Simulation summary

amorphous indium-zinc oxide (1:1 In:Zn), Zn atom (bonded to 4 O; 3.54 Å from the defect) at an O vacancy holding one H (charge +1; as H on metal; the missing O was bonded to 3 In and 1 Zn; nearest metals Zn at 1.9 Å, In at 2.2 Å, In at 2.6 Å, In at 2.7 Å and Zn at 2.7 Å)
functional: r2SCAN meta-GGA
remark: not checked against measurements; a learned potential made the glass; without the cell's charged background, about 0.2 eV higher per unit of positive charge; with the core hole its sign may differ
ΔEB(Zn 1s, initial state) with respect to the pristine-film Zn average: 0.31 eV
initial-state ΔBE(Zn 1s) vs. the same atom without the defect: -0.03 eV

amorphous indium-zinc oxide (1:3 In:Zn), Zn atom (bonded to 4 O; 3.83 Å from the defect) at an O vacancy holding one H (charge -1; as H on metal; the missing O was bonded to 1 In and 3 Zn; nearest metals Zn at 1.5 Å, Zn at 1.8 Å, In at 2.0 Å, Zn at 2.5 Å and Zn at 3.1 Å)
functional: r2SCAN meta-GGA
remark: not checked against measurements; a learned potential made the glass; it may ionize in a larger cell; metals trap two of the electrons, and in HSE06 such forms are almost never as stable as charge +1; without the cell's charged background, about 0.2 eV higher per unit of positive charge; with the core hole its sign may differ
ΔEB(Zn 1s, initial state) with respect to the pristine-film Zn average: 0.30 eV
initial-state ΔBE(Zn 1s) vs. the same atom without the defect: -0.05 eV